Formula; Space group; Method; net magnetization [μ_B/atom]
Ba2PbSbO6; R-3; r²SCAN+rVV10; 0.0
Zn4SeS3; I-42m; r2SCAN; 0.0
GeWO4; P213; r²SCAN+U; 0.0
HfCoAs (hafnium cobalt arsenide); F-43m; r2SCAN; 0.0